First-principles data

| compound | symmetry | system | theory | remark | electronic DOS g(E_F) [states/eV per atom] |
|---|---|---|---|---|---|
| Sn2NiPdAg4 | No. 115 | shear strain of +4.5% between the [001] and [110] directions | PBEsol | doubtful | 0.433 |
| Bi2Ag | No. 63 | - | PBE | doubtful | 0.427 |